Simulation summary

According to r2SCAN-D4/SMD//B3LYP-D4, the aqueous oxidation of the Si-Si bond of SiH(SiH3)(OH)-SiH3 (a cluster model of silicon) by peracetic acid with HF (3 further explicit waters, etchant at 1 mol/L, its parts already together, multistep oxidation) (remark: this method missed its lab check) has a Gibbs energy barrier at 25 °C (largest rise from the reactants or any minimum reached first) of 52.6 kJ/mol and a log10 of the Eyring rate per bond in s⁻¹ (25 °C, 1 mol/L of preassociated etchant) of 3.6.